Task: estimate the r2SCAN+rVV10 result for the reaction O-H* + HfCl4 → O-HfCl3* + HCl at a full inhibitor layer of tris(dimethylamino)(methyl)silane (bound by SiMe(NMe2)3 + H* → SiC5H15N2* + C2H7N; 1.4 per nm²), less one molecule per cell, on amorphous SiO2 surface with an OH density of 4.1 nm⁻² (1.45 nm² cell) (remark: not checked against measurements; one patch of a glass that a learned potential made; the slab has a lower form).
Answer: transition-state energy (relative to the separated reactants) -0.88 eV, activation barrier (from the adsorbed state) 0.60 eV, shift of the transition-state energy by the inhibitor (inhibited less uninhibited surface, each at its best site) -0.15 eV, reaction energy (from the separated reactants to the adsorbed products) -1.19 eV and reaction energy (from the separated reactants to the separated products) -0.68 eV